Calculated properties

Compound; Symmetry; Case; Method; Result
NiAs-type TiAs; -; -; DFT (r2SCAN); ρλ along the c-axis 9.173 10⁻¹⁶ Ω m²
rock salt ScAs; Fm-3m; biaxially strained by -1.2% in the (001) plane; DFT (r2SCAN); "ρλ along the c-axis 52.06 10⁻¹⁶ Ω m²; strain energy 4.302 meV atom⁻¹; average in-plane stress (tensile positive) -2.918 GPa"
hexagonal WC; -; -; DFT (PBEsol); ρλ along the c-axis 27.87 10⁻¹⁶ Ω m²
rutile-type RuO2; -; in the RhO2 lattice; DFT (r2SCAN); ρλ along the c-axis 13.86 10⁻¹⁶ Ω m²
hexagonal close-packed Ti; -; (0001) biaxial strain, ε∥ = -2.4%, ε⊥ = 0; DFT (r2SCAN); "ρλ along the c-axis 9.938 10⁻¹⁶ Ω m²; strain energy 17.80 meV atom⁻¹; average in-plane stress (tensile positive) -7.312 GPa"
molybdenum ruthenium nitride MoRuN; P4/nmm; in the TaRuN lattice; DFT (PBEsol); ρλ along the c-axis 14.89 10⁻¹⁶ Ω m²
hafnium vanadium molybdenum carbide HfVMoC2; R3m; in the TiVMoC2 lattice; DFT (r2SCAN); ρλ along the c-axis 15.36 10⁻¹⁶ Ω m²
L12 Ni3Ge; -; +2.4% [111] uniaxial strain, lateral dimensions fixed; DFT (PBEsol); "ρλ along the c-axis 27.89 10⁻¹⁶ Ω m²; strain energy 7.058 meV atom⁻¹; applied uniaxial stress (σ > 0 for tension) 8.264 GPa"
calcium iridium silicide CaIrSi3; I4mm; in the LaIrSi3 lattice; DFT (PBEsol); ρλ along the c-axis 12.84 10⁻¹⁶ Ω m²
HfZrC2; P4/mmm; -; DFT (r2SCAN); ρλ along the c-axis 29.95 10⁻¹⁶ Ω m²
NbTi2CN2; I4/mmm; in the Ti2VCN2 lattice; DFT (PBEsol); ρλ along the c-axis 19.87 10⁻¹⁶ Ω m²
tantalum titanium carbide Ta2TiC3; I4/mmm; -; DFT (r2SCAN); ρλ along the c-axis 8.533 10⁻¹⁶ Ω m²